[r2SCAN+D3(BJ)] trigonal Pt4TiSe10 [P-3m1], neutral Pt self-interstitial, supercell of 45 atoms: density of states within about 0.4 eV of the Fermi energy = 0.218 states/eV per atom
[HSE06] triclinic Ga6InSb7 [P1], neutral missing Ga atom (site 1 of 6), supercell of 28 atoms: computed widest band gap in the vicinity of the Fermi level = 0.408 eV, computed HOMO-LUMO gap = 0.000 eV
[PBEsol] monoclinic AlIn3As2Sb2 [Cm], Ge substitutional on Sb (site 1 of 4), substitution level 1/8: energy of substitution = 0.66 eV
[HSE06] orthorhombic dicalcium plumbide [Pnma], (100) face, slab thickness = 11.0 Å: ionization potential (IP) = 2.91 eV
[HSE06] BaIr2In9 [P6/mmm], Fe substituting for Ir, 1 in 4 (remark: doubtful: it includes the strain energy of another functional's geometry): energy of substitution = 2.98 eV
[WC] rhombohedral Cu2NiSr [R-3m], (10-10) face, slab thickness = 4.7 Å: surface energy per unit area = 1.45 J/m2
[rMGGAC] tetragonal AlCr4 [I4/m], (110) face, slab thickness = 18.1 Å: workfunction = 3.90 eV
[r2SCAN+rVV10] trigonal MnNaRb2H6 [P-3m1], neutral missing Rb atom, supercell of 60 atoms: cell spin magnetic moment = 13 μB
[GAM] tetragonal cadmium indate [I4_1/amd], Ti substitutional on Cd, substitution level 1/4: energy of substitution = -1.99 eV
[PBEsol] orthorhombic Cu2LiKCl4 [I222], (100) face, slab thickness = 12.7 Å: surface energy per unit area = 0.35 J/m2
[r2SCAN+rVV10] orthorhombic MgSiN2 [Pna21], Pt substituting for Si, 1 in 8 (remark: doubtful: it includes the strain energy of another functional's geometry): energy of substitution = 8.66 eV
[PBEsol] tetragonal LaMgSi2 [I4_1/amd], Hf substitutional on La, substitution level 1/8: lattice constant a = 4.237 Å, c-axis length = 36.62 Å, ⟨dNN⟩ (dopant site, 14-fold coordination) = 3.279 Å, relative change in volume per atom = -2.164 %
[LDA] trigonal Sn3TiS8 [P3m1], N substitutional on S (site 6 of 8), substitution level 1/24: cell spin magnetic moment = 1 μB, largest local spin magnetic moment μ_spin = 0.783 μB
[HSE06] AlPSiS, neutral Si on the Al site in a sheet, supercell of 48 atoms: computed widest band gap in the vicinity of the Fermi level = 2.189 eV, largest local spin magnetic moment μ_spin = 0.034 μB
[LDA] orthorhombic VTi3N4 [Cmmm], neutral missing vanadium atom, supercell of 32 atoms: density of states within about 0.4 eV of the Fermi energy = 0.457 states/eV per atom
[PET-OMat-S (machine-learned potential)] trigonal ZrHf2Ba3O9 [P-3m1], Nb substitutional on Hf, substitution level 1/6: energy of substitution = 2.80 eV
[PBEsol] SrHfP2 [R3m], neutral Sr vacancy, 28-atom cell: density of states within about 0.4 eV of the Fermi energy = 0.250 states/eV per atom
[HSE06] Ti3W [Cmcm], (001) surface, 8.8 Å film (remark: doubtful: it includes the strain energy of another functional's geometry): surface energy per unit area = 2.05 J/m2
[PBEsol] tetragonal Zn2CdO3 [I-4m2], (100) face, slab thickness = 5.0 Å: E_vac − E_CBM = 4.73 eV
[HSE06] tetragonal BiCa2F [P4/nmm], (100) face, slab thickness = 11.6 Å: surface energy per unit area = 0.60 J/m2
[r2SCAN] bismuth selenobromide, neutral missing Bi atom in a sheet, supercell of 36 atoms (remark: doubtful): E_vac − E_CBM = 6.52 eV
[SevenNet-0 (machine-learned potential)] MgCdZn2O4 [I-4], neutral Mg vacancy, 32-atom cell, from the pure elements: formation energy E_f = 7.54 eV
[PBEsol] cubic RuCaBa2O6 [Fm-3m] (remark: not the ground state): density of states within about 0.4 eV of the Fermi energy = 0.414 states/eV per atom, spin polarisation of the electronic states near the Fermi level = 55.63 %, largest local spin magnetic moment μ_spin = 0.999 μB
[OFR2] monoclinic Ga5PNAs2Sb [Cm] (remark: doubtful: it includes the strain energy of another functional's geometry): E_form = -0.26 eV/atom